| Compound | Functional | Remark | Result |
|---|---|---|---|
| junction between Hg₀.₄₃₇₅Cd₀.₁₂₅Mg₀.₄₃₇₅S and Si₀.₀₉₃₇₅Ge₀.₉₀₆₂₅ (substrate: Ge(110)) | HSE06+SOC | this method failed a lab check: barrier for electrons | electron barrier from the first layer into the second 0.350 eV |
| CdSe/Zn0.1875Cd0.8125Se0.125Te0.875 on CdSe0.875Te0.125(001) | HSE06+SOC | - | electron barrier from the first layer into the second 0.608 eV; hole barrier from the first layer into the second -0.779 eV; theoretical first layer's gap 1.35 eV; theoretical second layer's gap 1.18 eV |